{"formula": "Cu2InGaTe4", "sg": "I-4", "case": "calculated at 300 K", "xc": "r2SCAN+rVV10", "3rd-order/2nd-order force ratio in percent for thermal displacements with classical statistics": 21, "four-phonon scattering as a percentage of all scattering of heat-carrying phonons": 16, "100 × κ_C/(κ_P + κ_C)": 1}